{"formula": "extra Rh atom in amorphous SiO2 with one OH group per six Si", "case": "charge q = 0, average of all cells", "xc": "r²SCAN+rVV10 on r²SCAN geometries", "remark": "not checked against measurements; the glass is a bond-switching model; a lower path may be missing", "migration energy barrier to a distance of 10 Å, referenced to the lowest site [eV]": 1.64}
{"formula": "potassium interstitial in amorphous HfO2", "case": "charge q = +1, average of all cells", "xc": "HSE06 on r²SCAN geometries", "remark": "not checked against measurements; a learned potential made the glass; a lower path may be missing; may be too low, as a lower state was found", "migration energy barrier to a distance of 10 Å, referenced to the lowest site [eV]": 4.45}
{"formula": "an extra W atom in organosilicate glass (SiCOH) with one methyl group to three Si", "case": "charge +1, mean over cells", "xc": "HSE06 on r²SCAN geometries", "remark": "not checked against measurements; the glass is a bond-switching model; charge or spin leaves the guest in some cells; an electronic state is unsure; a lower path may be missing; a saddle is unconfirmed", "migration energy barrier to a distance of 10 Å, referenced to the lowest site [eV]": 3.01}
{"formula": "interstitial molybdenum impurity in amorphous hydrogenated silicon-rich nitride (SiN:H, 13% H)", "case": "charge q = 0, average of all cells", "xc": "r²SCAN", "remark": "not checked against measurements; the glass is a bond-switching model; a lower path may be missing", "migration energy barrier to a distance of 10 Å, referenced to the lowest site [eV]": 3.50}
{"formula": "interstitial W atom in a-SiC:H with 42% H", "case": "charge q = 0, average of all cells", "xc": "DD-PBE0 on r²SCAN geometries", "remark": "not checked against measurements; the glass is a bond-switching model; a lower path may be missing; an electronic state is unsure; a saddle is unconfirmed", "migration energy barrier to a distance of 10 Å, referenced to the lowest site [eV]": 7.74}
{"formula": "one additional Mo atom in normal-density a-SiO2 (bond-switching model)", "case": "charge q = 0, average of all cells", "xc": "PBEsol on r²SCAN geometries", "remark": "not checked against measurements; the glass is a bond-switching model", "migration energy barrier to a distance of 10 Å, referenced to the lowest site [eV]": 1.97}
{"formula": "interstitial nickel impurity in amorphous hydrogenated silicon-rich nitride (SiN:H, 13% H)", "case": "charge q = 0, average of all cells", "xc": "DD-PBE0 on r²SCAN geometries", "remark": "not checked against measurements; the glass is a bond-switching model", "migration energy barrier to a distance of 10 Å, referenced to the lowest site [eV]": 1.91}
{"formula": "interstitial La in low-density vitreous SiO2", "case": "charge q = +1, average of all cells", "xc": "r²SCAN+rVV10 on r²SCAN geometries", "remark": "not checked against measurements; the glass is a bond-switching model; a lower path may be missing; charge or spin leaves the guest in some cells", "migration energy barrier to a distance of 10 Å, referenced to the lowest site [eV]": 2.90}
{"formula": "magnesium interstitial in amorphous Y2O3", "case": "charge q = +2, average of all cells", "xc": "r²SCAN", "remark": "not checked against measurements; a learned potential made the glass", "migration energy barrier to a distance of 10 Å, referenced to the lowest site [eV]": 3.21}
{"formula": "rhodium interstitial in amorphous Al3O3N", "case": "charge q = 0, average of all cells", "xc": "r²SCAN", "remark": "not checked against measurements; a learned potential made the glass", "migration energy barrier to a distance of 10 Å, referenced to the lowest site [eV]": 2.02}
{"formula": "lanthanum interstitial in amorphous WO3", "case": "charge q = +3, average of all cells", "xc": "HSE06 on r²SCAN geometries", "remark": "not checked against measurements; a learned potential made the glass; may be too low, as a lower state was found; a lower path may be missing", "migration energy barrier to a distance of 10 Å, referenced to the lowest site [eV]": 2.26}